Formula; Space group; Method; Result
FeCu; #123; PBEsol; "density 8.775 g/cm³; mean distance from Fe to its 12 nearest neighbours 2.521 Å; mean distance from Cu to its 12 nearest neighbours 2.521 Å"
ZnSiBi2; I-42d; r2SCAN; "density 6.941 g/cm³; mean distance to the nearest neighbour 2.705 Å; lattice constant a 6.282 Å; lattice constant c 12.40 Å; mean distance from Zn to its 4 nearest neighbours 2.714 Å"
Na2PdAuPb2; F222; PBEsol; "density 9.263 g/cm³; mean distance to the nearest neighbour 2.920 Å; mean distance from Au to its 10 nearest neighbours 2.941 Å; mean distance from Pd to its 10 nearest neighbours 2.941 Å"
CdHgZn2Se4; Pm; PBE; "density 5.894 g/cm³; mean distance to the nearest neighbour 2.535 Å; mean distance from Cd to its 4 nearest neighbours 2.649 Å; mean distance from Hg to its 4 nearest neighbours 2.671 Å"